Within optB88-vdW//rev-vdW-DF2, the reaction cyclo[C(CH2CH3)(O)CHCHCHCHCH]* → PhEt* + O* on Mo(321) (PhEt: ethylbenzene) (remark: the same calculation in rev-vdW-DF2 missed its lab check) is found to have an activation barrier from the adsorbed reactant of 0.21 eV. Within optB88-vdW//rev-vdW-DF2, the reaction Ru(Me-amd)2* → Ru(Me-amd)* + Me-amd* on Ru(0001) (Me-amd: N,N'-dimethylacetamidinate) (remark: the same calculation in rev-vdW-DF2 missed its lab check) is found to have an activation barrier from the adsorbed reactant of 0.61 eV. the loss of one Cl atom from adsorbed RhCl2 to the Rh(111) surface, leaving RhCl* and Cl* was studied in rev-vdW-DF2 (remark: this method missed its lab check), where its activation barrier from the adsorbed reactant equals 0.32 eV.